Calculated properties

Q: What does r2SCAN meta-GGA give for F_O in a-InGaZnO4 (charge -1, as a fluoride ion, with two electrons trapped near it, with F bonded to Ga at 1.82 Å) (remark: a learned potential made the glass)?
A: The highest harmonic vibrational frequency of the defect atoms (host fixed) is 477 1/cm and the Bader charge on that F atom is -0.79 e.